First-principles data

slab model of the monoclinic Hf0.5Zr0.5O2 (111) surface (P21/c, free-standing, 5 cation layers), Hf and Zr in alternate planes, with 3 HCl taken up on each face per 49 Å² cell / r2SCAN+rVV10 (remark: not checked against measurements) / surface stress f along the 7.29 Å cell axis (f > 0 for tension): -0.57 N/m / transverse surface stress (90° to the 7.29 Å cell axis, tensile > 0): -0.49 N/m / absolute shear surface stress along the 7.29 Å lattice vector: 0.91 N/m